First-principles data

* non-crystalline In–Ga–Zn oxide with [In]:[Ga]:[Zn] = 2:1:2, Zn atom (bonded to 5 O; 3.93 Å from the defect) at interstitial H (charge -1; as H on metal; nearest metals Zn at 1.6 Å, In at 2.1 Å, In at 2.6 Å, In at 3.0 Å and In at 3.4 Å): HSE06 on r²SCAN geometries (remark: such values missed their lab check; a learned potential made the glass; usually not the lowest form at this charge) ⁶⁷Zn quadrupolar coupling constant C_Q -25.7 MHz
* non-crystalline In–Ga–Zn oxide with [In]:[Ga]:[Zn] = 1:3:2, H atom (neighbours Ga at 1.58 Å (which has 4 O), Zn at 2.09 Å (4 O); nearest O at 2.66 and 2.70 Å) at an O vacancy with one H 3.6 Å away (charge 0; as H on metal; the missing O was bonded to 1 Ga and 3 Zn; the metals nearest to the vacant site are Zn at 1.4 Å, Ga at 1.8 Å, Ga at 3.2 Å, Zn at 3.4 Å and Ga at 3.6 Å): r2SCAN (remark: a learned potential made the glass; this form is never the stable one in HSE06) local s spin magnetization inside the PAW sphere 0.000 electrons
* TiN(111)/o-Hf<sub>0.5</sub>Zr<sub>0.5</sub>O<sub>2</sub>/TiN(111) heterostructure with extra O at an areal density of 5.6 nm⁻², added Cl atom (bonded to 3 Ti at 2.35 to 2.63 Å and 2 Hf at 2.42 to 2.56 Å; 1.5 Å into the orthorhombic Hf0.5Zr0.5O2 from the electrode's outer plane that the polarization points towards) at Cl on O's site (1.5 Å into the orthorhombic Hf0.5Zr0.5O2 from the electrode's outer plane that the polarization points towards) in a stack: r²SCAN ΔSCF (remark: atoms' shifts narrowly missed their lab check; one small model of the interface; the oxide has a head-to-head domain wall; the oxide's binding energies are probably too high) Cl 2p3/2 BE (vs. E<sub>F</sub>, calibrated to one measured line) 201.92 eV
* (10-10) face of AlN whose topmost Al atoms each carry one NH<sub>2</sub> and whose topmost N atoms each carry one H, band of the antisymmetric Hf-N stretch of NH2 bonded to Hf (mixed with the torsion of NH2 bonded to Al; wag of NH2 bonded to Al; one mode per cell) at the reacting site after the step N-H* + N-Hf(NH2)3* → (N)2Hf(NH2)2* + NH3 (earlier: HfCl4 binds at N-H and loses Cl as HCl, then NH3 replaces the grafted group's Cl with NH2, releasing HCl (three times)), cell area 0.9 nm²: PBEsol (remark: the product may have lower forms) harmonic vibrational wavenumber ν̃ 581 cm-1
* tetragonal TaAl<sub>3</sub> [I4/mmm, no. 139], D0_22, uniaxial-strain loading perpendicular to (100), no lateral relaxation: r2SCAN minimum eigenvalue of the acoustic tensor at 12% tensile strain 37.4 GPa, minimum eigenvalue of the acoustic tensor at 15% tensile strain 17.2 GPa
* a-Ga-Zn-O (cation ratio Ga:Zn = 2:1), H atom (neighbours Ga at 1.61 Å (which has 2 O), Zn at 1.69 Å (3 O); nearest O at 2.41 and 2.44 Å) at an O vacancy with one H 2.2 Å away (charge -1; as H on metal; the missing O was bonded to 2 Ga and 1 Zn; the metals nearest to the vacant site are Ga at 1.2 Å, Zn at 1.9 Å, Ga at 2.4 Å, Ga at 2.7 Å and Zn at 3.1 Å): HSE06 on r²SCAN geometries (remark: such values missed their lab check, which had only other elements; a learned potential made the glass; metals trap two of the electrons) electric quadrupole coupling constant C_Q of the ²H nucleus 0.093 MHz, η (EFG) 0.31
* gaseous AuMe3, name: trimethylgold: binary-encounter-Bethe (BEB) theory on G0W0 levels//ωB97X-D3(BJ) (remark: not checked against measurements) total electron impact ionisation cross-section at 10 eV 0.277 Å², total electron impact ionisation cross-section at 12 eV 0.912 Å², total electron impact ionisation cross-section at 15 eV 2.85 Å², total electron impact ionisation cross-section at 20 eV 6.79 Å², total electron impact ionisation cross-section at 30 eV 12.1 Å², total electron impact ionisation cross-section at 50 eV 16.2 Å²
* C [Fd-3m], vanadium (V, which isn't a vacancy) on C's site, charge +1, atom: C with 3 C at 1.54 Å and 1 V at 2.07 Å, 2.1 Å from the defect: HSE06 ΔSCF on r²SCAN geometries (remark: such values missed their lab check; one k-point can split like atoms by about 0.3 eV) C 1s BE shift vs. pristine crystal -0.60 eV
* a-In-Ga-O (cation ratio In:Ga = 3:1), O atom (bonded to 2 In and 1 Ga at 1.94 to 2.09 Å), defect-free quenched configuration #7: r2SCAN (remark: such values missed their lab check; a learned potential made the glass) oxygen-17 quadrupolar coupling C_Q 5.16 MHz, η (EFG) 0.16
* hydroxylated β-Ga<sub>2</sub>O<sub>3</sub>(010) (5.8 terminal OH/nm², 5.8 bridging OH/nm²), C atom (in C5H7O2; bonded to 3 H and C; 1.5 Å above the adsorbate-free surface's top heavy atom) of reacted acetylacetone (enol) (split into C5H7O2 (on Ga) and H (on O)), at a coverage of 0.73/nm²: HSE06 ΔSCF on r²SCAN+rVV10 geometries (remark: not checked against measurements; other products may be lower) C 1s binding energy shift relative to C bonded to 3 H and C in gas-phase Hacac (1.50 Å from its heavy neighbor) -0.95 eV
* compressively strained SiO<sub>2</sub>/Si(001) (1.5% biaxial), O atom (bonded to 2 Si at 1.62 to 1.66 Å with an angle of 130°; 3.3 Å from the defect's centre; 0.8 Å into the amorphous SiO2 from the interface) at a Si dangling bond (backed by three Si) (charge 0; spin moment 1 μB; 0.9 Å into the Si from the interface) in a stack: HSE06 ΔSCF (remark: atoms' shifts narrowly missed their lab check; one small model of the interface; the mean of any spin-split line) O 1s binding energy shift with respect to the same atom without the defect 0.01 eV
* the aqueous cleavage of the Si-O bond of Si(OH)2F-OSiH3 (a cluster model of SiO2) by OH⁻, 6 further explicit waters, etchant at 1 mol/L, associative path: LC-ωPBE-D3(BJ)/SMD//B3LYP-D4 (remark: this method missed its lab check; the change with temperature is unreliable) lg(k/s⁻¹) per bond from Eyring theory at 80 °C and c(etchant) = 1 mol/L 4.1